When the CoGeNiSi (001) surface (P21) (thickness t = 4.6 Å) is calculated with GGA-PBE, the γ_surf is 1.10 J/m^2.
We ran GGA-PBE on the (11-20) surface of AgCrS2 (silver chromium disulfide) (R3m) (thickness t = 3.5 Å) (remark: doubtful: it includes the strain energy of another functional's geometry) and found that its γ_surf is 0.45 J/m^2.
We ran WC on the (010) surface of AgAu2 (Immm) (6.1 Å film) (remark: doubtful: it includes the strain energy of another functional's geometry) and found that its γ_surf is 1.36 J/m^2.
When the BrCl5Cs2Sn (100) surface (I4mm) (thickness t = 14.8 Å) is calculated with r²SCAN (remark: doubtful: it includes the strain energy of another functional's geometry), the γ_surf is 0.12 J/m^2.